First-principles data

When AlNi5Se2 [I4/mmm, No. 139] (biaxially strained by +2.25% in the (001) plane, cell otherwise fixed) is calculated with rev-vdW-DF2, the 589 nm reflectivity is 59.61 %, the refractive index at 589 nm is 2.649, the 589 nm extinction coefficient is 3.595, the refractive index at 193 nm is 1.721 and the 193 nm extinction coefficient is 1.590.